When TaCuSe$_{3}$ in Amm2 is calculated with PET-OMAD-S (machine-learned potential), the lowest ω$_{opt}$(Γ) (< 0 if imaginary) is 53.82 cm⁻¹.

We ran PBE+D3(BJ) on SnTiSe$_{3}$Te in P3m1 (in the unit cell of HfSnSe$_{3}$Te) (remark: doubtful) and found that its DOS within ~0.2 eV of E$_{F}$ is 0.169 states/eV per atom.

We ran MACE-MPA-0 (machine-learned potential) on SnMg$_{2}$SiO$_{6}$ in R3 (+1.5% axial strain in the [0001] direction) and found that its strain energy per atom is 1.634 meV/atom and its uniaxial stress σ (positive in tension) is 3.304 GPa.

We ran WC on SnPbAs$_{2}$ in P-6m2 (in the unit cell of PbSnSb$_{2}$) and found that its computed band gap is 0.00 eV.

We ran PBE on TaLaSn$_{2}$O$_{6}$ in C2/m and found that its computed minimum direct band gap is 2.063 eV.

When MgCoO2 in Pmn21 (+2% biaxial strain in the (010) plane) is calculated with PBEsol, the largest single-site spin moment (m$_{max}$) is 2.351 Bohr magnetons, the strain energy per atom is 4.160 meV/atom and the ⟨σ$_{∥}$⟩ (tension positive) is 2.990 GPa.

When CdPO$_{3}$ in R3 (+1.2% axial strain in the [0001] direction) is calculated with PBEsol (remark: doubtful), the hole eff. mass (directional harmonic avg.) is 5.416 m₀.

We ran LDA on Zr$_{3}$HfO$_{8}$ in C2/m (at 8 GPa) (remark: doubtful) and found that its hole eff. mass (directional harmonic avg.) is 0.698 m₀.